Simulation summary

r2SCAN+rVV10 predicts that MoF6 adsorbed on fluorinated monoclinic HfO2(001), with 7.6 bridging F per nm² (coverage 0.95 per nm², intact) (remark: partly dissociated, with a bond stretched by over 18%; one of several forms of this termination; the surface is metastable, as it has a lower form; at best metastable, as a reacted form is lower in r2SCAN+rVV10) has a min. d(F–Hf), adsorbate F to surface Hf of 2.15 angstrom, a min. d(Mo–O), adsorbate Mo to surface O of 1.84 angstrom and a largest Mo-F bond length change upon adsorption of 0.343 angstrom.

scalar-relativistic r2SCAN predicts that an isolated pair of neutral P and Tc atoms (lowest electronic state found, spin-unrestricted) has a twice the total spin projection (2S_z) at 1.1 Å of 0.00, a twice the total spin projection (2S_z) at 1.2 Å of 0.00, a twice the total spin projection (2S_z) at 1.3 Å of 2, a twice the total spin projection (2S_z) at 1.4 Å of 2, a twice the total spin projection (2S_z) at 1.5 Å of 2 and a twice the total spin projection (2S_z) at 1.6 Å of 2.

HSE06 ΔSCF on r2SCAN geometries gives a Zn atom (neighbours O at 1.82, 1.84 and 2.01 Å; nearest metal Zn at 2.90 Å; 2.44 Å from the defect) at an O vacancy (charge +2; the missing O was bonded to 2 Ga and 2 Zn; nearest metals Zn at 2.1 Å, Ga at 2.3 Å, Ga at 2.4 Å, Zn at 2.4 Å and Ga at 2.9 Å) in a-InGaZnO4 (low density, 5.53 g/cc) (remark: not checked against measurements; a learned potential made the glass; without the cell's charged background, about 0.2 eV higher per unit of positive charge) a Zn 2p XPS binding energy shift vs. the mean over Zn atoms in the defect-free film of 0.68 eV.

r2SCAN+rVV10 gives a free-standing (-101) slab of monoclinic (P21/c) Hf0.5Zr0.5O2 with 16 cation layers (Hf and Zr in alternate planes, bare) (remark: not checked against measurements) a d_7,8 (cation layers numbered from the surface, mean of both surfaces) of 1.978 angstrom and a d_8,9 (cation layers numbered from the surface, mean of both surfaces) of 1.972 angstrom.